First-principles data

1. germanium monoselenide (GeSe), sheet, +2.4% uniaxial strain along a shortest lattice vector: HSE06@PBE conduction band minimum below the vacuum level 3.3 eV
2. As$_{2}$Sb$_{2}$STe$_{5}$, sheet: r2SCAN+D3(BJ) (remark: doubtful) conduction band minimum below the vacuum level 4.9 eV
3. VReS4, two-dimensional (2D) nanosheet, in the WReS4 lattice: PBE conduction band minimum below the vacuum level 4.7 eV
4. WTiMoS$_{6}$, sheet, +1% uniaxial strain in its plane, at right angles to a shortest lattice vector, other dimensions held: PBE conduction band minimum below the vacuum level 5.8 eV
5. arsenic(III) selenide (As$_{2}$Se$_{3}$), sheet, +1.6% biaxial strain in its plane: r2SCAN (remark: doubtful: it relaxed to a cell whose proportions differ from the given one's by over 8%) conduction band minimum below the vacuum level 3.6 eV
6. bismuth trichloride (BiCl$_{3}$), sheet, +2.4% biaxial strain in its plane: PBEsol conduction band minimum below the vacuum level 4.5 eV
7. BiSbS$_{3}$, sheet: MS2 conduction band minimum below the vacuum level 5.3 eV
8. bismuth telluride iodide (BiTeI), sheet: HSE06 (remark: doubtful) conduction band minimum below the vacuum level 3.8 eV
9. WSSe, sheet: LDA (remark: doubtful) conduction band minimum below the vacuum level 4.2 eV
10. tin(IV) selenide (SnSe$_{2}$), sheet, +0.5% biaxial strain in its plane: HSE06@PBE conduction band minimum below the vacuum level 5.1 eV
11. CrSBr, sheet, +1.2% uniaxial strain in its plane, at right angles to a shortest lattice vector: PBEsol+U conduction band minimum below the vacuum level 6.0 eV
12. WSTe, sheet: PBEsol (remark: doubtful) conduction band minimum below the vacuum level 3.1 eV
13. Zr3S2Se4, sheet: PBEsol conduction band minimum below the vacuum level 5.2 eV
14. Sb2Te3, sheet, +0.5% biaxial strain in its plane: LDA conduction band minimum below the vacuum level 4.5 eV
15. magnesium diiodide (MgI$_{2}$), sheet: PBEsol conduction band minimum below the vacuum level 2.8 eV
16. CPH$_{6}$F, sheet: PBEsol (remark: doubtful) conduction band minimum below the vacuum level 2.7 eV